Computed values

| Compound | Symmetry | System | Method | Remark | Work function [eV] |
|---|---|---|---|---|---|
| Co2PdGe2(100) surface | P4/mbm | 13.6 Å thick layer | r²SCAN | doubtful | 4.82 |
| PdNb2(100) surface | Fmmm | 7.2 Å thick layer | HISS+SOC | - | 3.73 |
| Ta2CSeTe | P3m1 | freestanding sheet, 1-layer-thick film | HSE06+D3(BJ) | doubtful | 5.03 |
| Ga2AgAu4La(11-20) surface | R-3m | 4.4 Å thick layer | GGA-PBEsol | - | 4.17 |
| AlWO4(010) surface | Cmmm | 13.3 Å thick layer | DFT-LDA | - | 5.53 |
| La2NiGaSi2 | Imm2 | (010) surface, 4.2 Å film | HSE | - | 2.82 |
| Co4Rh(110) surface | I4/mmm | 5.4 Å thick layer | GGA-PBEsol | - | 4.90 |
| NiSrGe2(100) surface | Cmmm | 10.3 Å thick layer | GGA-PBEsol | - | 3.65 |
| ordered Mg0.5Zn0.5HfPt2(10-10) surface | R-3m | 6.5 Å thick layer | GGA-PBEsol | - | 4.00 |
| NiCu3 | I4/mmm | (100) surface, 7.1 Å film | WC | - | 4.65 |
| NaAlP2Se6 | - | neutral Al vacancy in a sheet, 40-atom cell | r²SCAN | - | 6.23 |
| Sn2TaHf2Se10 | C2/m | freestanding sheet, 1-layer-thick film | r²SCAN | - | 5.48 |